Compound  System  Functional  Remark  Result
gaseous MoCl5  name: molybdenum pentachloride  ωB97M-V without VV10//ωB97X-D3(BJ)  -  dipole moment 1.14 D
gaseous MoCp(NO)  name: (cyclopentadienyl)(nitrosyl)molybdenum  ωB97M-V without VV10//ωB97X-D3(BJ)  a ground state's spin is unsure; spin-contaminated  dipole moment 4.39 D
Xe + Ir system (two neutral atoms in free space)  lowest-energy state found, μ > 0 for Ir(δ+) polarity  scalar-relativistic r2SCAN  -  dipole moment (2.6 Å apart) -2.69 D; dipole moment (2.8 Å apart) -2.33 D
gaseous BMeF2  name: difluoro(methyl)borane  ωB97M-V without VV10//ωB97X-D3(BJ)  -  dipole moment 1.67 D